DFT results

At the PBEsol level, a neutral N vacancy (site 4 of 4) in alpha-Si3N4 (P31c) (28-atom cell) shows an average outward displacement of the defect's nearest neighbors of -0.087 Å and a maximum host-atom displacement Δr_max of 0.087 Å.
At the PBEsol level, a neutral missing As atom (site 1 of 4) in monoclinic As₄Ga₅InP₂ (Pm, No. 6) (simulation box of 24 atoms) shows an average outward displacement of the defect's nearest neighbors of -0.179 Å and a maximum host-atom displacement Δr_max of 0.752 Å.
At the PBE level, a neutral Mg-on-Zn antisite defect (site 2 of 2) in triclinic CdMg₂Te₄Zn (P1, No. 1) (simulation box of 32 atoms) shows an average outward displacement of the defect's nearest neighbors of 0.102 Å and a maximum host-atom displacement Δr_max of 0.109 Å.
According to PBE, a neutral missing Fe atom in tetragonal FeHgPt₂ (P4/mmm, No. 123) (simulation box of 32 atoms) has an average outward displacement of the defect's nearest neighbors of -0.044 Å and a maximum host-atom displacement Δr_max of 0.074 Å.
According to PBE, a neutral missing N atom (site 3 of 4) in monoclinic HfN₃Ti₂ (P2/m, No. 10) (simulation box of 24 atoms) has an average outward displacement of the defect's nearest neighbors of 0.077 Å and a maximum host-atom displacement Δr_max of 0.097 Å.
At the PBEsol level, a neutral missing Si atom (next to 4 Si) in monoclinic GeSi₃ (P2/m, No. 10) (simulation box of 32 atoms) shows an average outward displacement of the defect's nearest neighbors of -0.582 Å and a maximum host-atom displacement Δr_max of 2.110 Å.
At the PBEsol level, a neutral missing Sc atom (site 2 of 2) in monoclinic AlN₄Sc₂Y (P2/m, No. 10) (simulation box of 32 atoms) (remark: doubtful: the cell's symmetry or starting geometry may have kept it from a lower structure) shows an average outward displacement of the defect's nearest neighbors of 0.227 Å and a maximum host-atom displacement Δr_max of 0.337 Å.
At the PBE level, a neutral missing Al atom in rhombohedral AlN₂Sc (R3̄m, No. 166) (simulation box of 28 atoms) shows an average outward displacement of the defect's nearest neighbors of 0.157 Å and a maximum host-atom displacement Δr_max of 0.165 Å.
According to PBE+D3(BJ), a neutral missing vanadium atom in monoclinic GaTe₄V (P2/m, No. 10) (simulation box of 24 atoms) has an average outward displacement of the defect's nearest neighbors of 0.012 Å and a maximum host-atom displacement Δr_max of 0.269 Å.
At the PBE level, a neutral missing Sc atom in orthorhombic CuOScTe (Pmm2, No. 25) (simulation box of 32 atoms) shows an average outward displacement of the defect's nearest neighbors of 0.215 Å and a maximum host-atom displacement Δr_max of 1.151 Å.
According to r2SCAN, a neutral missing Ir atom in monoclinic IrPt₃Si₄ (Pm, No. 6) (simulation box of 32 atoms) has an average outward displacement of the defect's nearest neighbors of -0.082 Å and a maximum host-atom displacement Δr_max of 0.198 Å.
At the PBEsol level, a neutral Cr-on-Co antisite defect in spinel cobalt chromite (Fd3̄m, No. 227) (simulation box of 28 atoms) shows an average outward displacement of the defect's nearest neighbors of -0.009 Å and a maximum host-atom displacement Δr_max of 0.031 Å.
At the PBEsol level, a neutral Zn-on-Ni antisite defect in cubic Ni₄ZnZr (F4̄3m, No. 216) (simulation box of 24 atoms) shows an average outward displacement of the defect's nearest neighbors of 0.005 Å and a maximum host-atom displacement Δr_max of 0.067 Å.
According to r2SCAN, a neutral missing Ir atom in orthorhombic IrSi₂Ti (Pmc2₁, No. 26) (simulation box of 32 atoms) has an average outward displacement of the defect's nearest neighbors of -0.151 Å and a maximum host-atom displacement Δr_max of 1.031 Å.
According to PBE, a neutral Au-on-Cu antisite defect in rhombohedral AuCu₃Mg₂ (R3̄m, No. 166) (-0.75% biaxial strain in the (0001) plane (cubic {111}), 24-atom supercell) has an average outward displacement of the defect's nearest neighbors of 0.049 Å and a maximum host-atom displacement Δr_max of 0.115 Å.
At the PBE level, a neutral missing As atom (site 5 of 8) in triclinic Al₃As₈Ga₅ (P1, No. 1) (simulation box of 32 atoms) shows an average outward displacement of the defect's nearest neighbors of -0.205 Å and a maximum host-atom displacement Δr_max of 0.762 Å.
At the r2SCAN level, a neutral In-on-Sc antisite defect in rhombohedral Al₂InO₆Sc (R3, No. 146) (simulation box of 40 atoms) shows an average outward displacement of the defect's nearest neighbors of 0.040 Å and a maximum host-atom displacement Δr_max of 0.061 Å.
At the PBEsol level, a neutral P-on-Sb antisite defect in orthorhombic Al₄As₂PSb (Pmm2, No. 25) (simulation box of 32 atoms) shows an average outward displacement of the defect's nearest neighbors of -0.209 Å and a maximum host-atom displacement Δr_max of 0.210 Å.
At the PBEsol level, a neutral Al-on-Eu antisite defect in cubic Laves phase Al₂Eu (simulation box of 24 atoms) shows an average outward displacement of the defect's nearest neighbors of -0.020 Å and a maximum host-atom displacement Δr_max of 0.132 Å.
According to PBE, a neutral Pt-on-Mn antisite in PtMn (P4/mmm) (32-atom cell) has an average outward displacement of the defect's nearest neighbors of 0.020 Å and a maximum host-atom displacement Δr_max of 0.043 Å.
At the PBE level, a neutral Pt vacancy in RhPt (P4/mmm) (32-atom cell) shows an average outward displacement of the defect's nearest neighbors of -0.061 Å and a maximum host-atom displacement Δr_max of 0.074 Å.
At the PBEsol level, a neutral missing S atom in rhombohedral STeZn₂ (R3m, No. 160) (simulation box of 28 atoms) shows an average outward displacement of the defect's nearest neighbors of 0.057 Å and a maximum host-atom displacement Δr_max of 0.781 Å.
At the LDA level, a neutral In vacancy in In2GaN3 (C2/m) (under +2.25% of biaxial strain in the (10-10) plane ({211} on the underlying cubic axes), 24-atom cell) (remark: doubtful: the cells may differ in a second way, such as a distortion that only some of them made, so their differences needn't come from the stated change) shows an average outward displacement of the defect's nearest neighbors of 0.138 Å and a maximum host-atom displacement Δr_max of 0.891 Å.
According to rVV10, a neutral Mo vacancy in alpha-MoCl3 (C2/m) (32-atom cell) has an average outward displacement of the defect's nearest neighbors of 0.018 Å and a maximum host-atom displacement Δr_max of 0.220 Å.
According to PBEsol, a neutral missing Sc atom in rhombohedral Ga₂InO₆Sc (R3, No. 146) (simulation box of 40 atoms) has an average outward displacement of the defect's nearest neighbors of 0.148 Å and a maximum host-atom displacement Δr_max of 0.209 Å.
At the PBEsol level, a neutral missing Si atom (site 2 of 2) in orthorhombic Na₂Se₅Si₂ (Cmcm, No. 63) (simulation box of 36 atoms) shows an average outward displacement of the defect's nearest neighbors of -0.448 Å and a maximum host-atom displacement Δr_max of 1.457 Å.
At the PBE level, a neutral missing C atom (site 3 of 3) in monoclinic C₃GeSi₄ (Cm, No. 8) (simulation box of 32 atoms) shows an average outward displacement of the defect's nearest neighbors of -0.039 Å and a maximum host-atom displacement Δr_max of 0.402 Å.
At the r2SCAN level, a neutral Pt-on-Si antisite (5-fold site) in YPt2Si2 (P4/nmm) (30-atom cell) shows an average outward displacement of the defect's nearest neighbors of 0.182 Å and a maximum host-atom displacement Δr_max of 0.278 Å.
According to PBEsol, a neutral Cu-on-Ga antisite in InCuGa2O4 (P-6m2) (32-atom cell) has an average outward displacement of the defect's nearest neighbors of 0.032 Å and a maximum host-atom displacement Δr_max of 0.036 Å.
According to PBE, a neutral vacancy in silicon-I (simulation box of 54 atoms) has an average outward displacement of the defect's nearest neighbors of -0.115 Å and a maximum host-atom displacement Δr_max of 0.115 Å.
According to PBE, a neutral missing O atom (next to 1 Re and 1 W) in tetragonal O₆ReW (P4/mmm, No. 123) (simulation box of 32 atoms) has an average outward displacement of the defect's nearest neighbors of 0.174 Å and a maximum host-atom displacement Δr_max of 0.197 Å.
At the PBEsol level, a neutral missing Sb atom in half-Heusler RuSbTa (simulation box of 24 atoms) shows an average outward displacement of the defect's nearest neighbors of -0.005 Å and a maximum host-atom displacement Δr_max of 0.022 Å.